First-principles data

Calculations on a sheet of ordered SnS₀.₅Se₀.₅ with PBE yield an electron affinity (EA) of 3.29 eV. Calculations on VInC₂ [P3m1] (P3m1 order with 50% unlike pairs) with PBE (remark: doubtful: a label or description may not fit the structure that was computed) yield an electronic density of states near the Fermi level (within about 0.4 eV) of 0.250 states/eV per atom and a total energy with respect to the P3m1 configuration with 20% unlike-atom pairs of 38.28 meV/atom. With PBE, we obtain for TiCu [Cmcm] (on the lattice of CuZr) an electronic density of states near the Fermi level (within about 0.2 eV) of 1.630 states/eV per atom. Calculations on a sheet of ordered GaSe₀.₅S₀.₅ with PBEsol yield a computed bandgap energy of 2.31 eV. Calculations on ordered Sn₀.₅Si₀.₅C [R3m] with PBE0@PBE yield a computed Eg (direct) of 3.751 eV. With PBEsol, we obtain for ZrSc₂BaO₆ [P4/mmm] a cell volume per atom of 12.7 Å³/atom. Calculations on Ge7C [P-43m] with AM05 (remark: doubtful: it includes the strain energy of another functional's geometry) yield an E_form of 0.33 eV atom⁻¹. Calculations on EuV6Ge6 [P6/mmm] with PBE+U yield an E_form of -0.31 eV atom⁻¹.